formula & space group & functional & volume [Å³/atom] \\
\hline
ordered MgS$_{0.5}$Se$_{0.5}$ & P3m1, no. 156 & PET-MAD-S 1.6 (machine-learned potential) & 24.5 \\